First-principles data

Compound & System & Functional & Remark & Smallest bonded Hf–N distance [Å] & Largest bond length d(Hf–N) [Å] & Hf–S bond length to the surface [Å] & Height along the surface normal, measured from the adsorbate-free slab's topmost heavy atom [Å] \\
\hline
Ge(100)-(2×1), with one SH and one H on each dimer, and every SH on the same side of the row & Hf atom (in C6H18HfN3; bonded to 3 N, and to S of the surface) of the adsorbed product of the step S-H* + Hf(NMe2)4 → S-Hf(NMe2)3* + HNMe2, coverage 0.78 per nm² & r²SCAN+rVV10 & the product may have lower forms & 2.00 & 2.01 & 2.51 & 1.9 \\